{"formula": "NbSe2IBr", "sg": "P-1", "case": "S substituting for I, 1 in 6", "xc": "r²SCAN+D3(BJ)", "lattice parameter a [Å]": 6.799, "b lattice parameter [Å]": 6.853, "lattice parameter c [Å]": 7.648, "average bond length at the dopant site (2 nearest neighbors) [Å]": 2.494, "volumetric strain based on volume per atom [%]": -1.476}
{"formula": "ZrAu2Ga", "sg": "Fm-3m", "xc": "r²SCAN", "lattice parameter a [Å]": 6.621, "crystallographic density Dx [g/cm^3]": 12.70, "average nearest-neighbor distance ⟨dNN⟩ [Å]": 2.867, "shortest interatomic distance [Å]": 2.867}
{"formula": "Sc₆PdSi₂", "sg": "P31m", "xc": "r²SCAN", "remark": "doubtful: the cell's symmetry or starting geometry may have kept it from a lower structure", "lattice parameter a [Å]": 7.345, "lattice parameter c [Å]": 3.946}
{"formula": "Ti₆CoIn₂", "sg": "P-62m", "case": "tin on the indium site, 1 out of 6", "xc": "r²SCAN", "lattice parameter a [Å]": 7.576, "lattice parameter c [Å]": 3.169, "average bond length at the dopant site (11 nearest neighbors) [Å]": 2.936, "volumetric strain based on volume per atom [%]": -0.160}